Calculated properties

DFT (LDA) predicts that Al2SbAs (space group P-4m2) (remark: doubtful: it includes the strain energy of another functional's geometry) has an enthalpy of mixing ΔH_mix from the F-43m end members AlSb and AlAs of 33.80 meV per atom.